When Ca1 H6 Mg2 in P4/mmm, No. 123 (cell parameters taken from SrMg2H6) is calculated with HSE06 hybrid DFT, the lowest zone-centre optic mode frequency (negative when imaginary) is 116.0 cm^-1.

When O4 Sc2 Zn1 in R3m, No. 160 (pressure: 4 GPa) is calculated with r2SCAN meta-GGA, the lowest zone-centre optic mode frequency (negative when imaginary) is 96.14 cm^-1, the lattice thermal conductivity at 300 K, averaged over x, y and z is 8.662 W/(m K), the phonon thermal conductivity κph in the plane normal to c at 300 K is 9.734 W/(m K), the lattice contribution to the c-axis thermal conductivity at 300 K is 6.518 W/(m K) and the average lattice thermal conductivity of the isotopically pure crystal at 300 K is 8.759 W/(m K).

We ran DFT (PBEsol) on HfRu2Ge in P4/mmm and found that its lowest zone-centre optic mode frequency (negative when imaginary) is 113.5 cm^-1, its average linear thermal expansion coefficient at 300 K is 7.914 ppm/K and its overall Grueneisen parameter (T = 300 K) is 2.084.

We ran r2SCAN meta-GGA on Sc2GaP in Cmcm (+1% biaxial strain in the (001) plane, other dimensions held) and found that its lowest zone-centre optic mode frequency (negative when imaginary) is 80.96 cm^-1.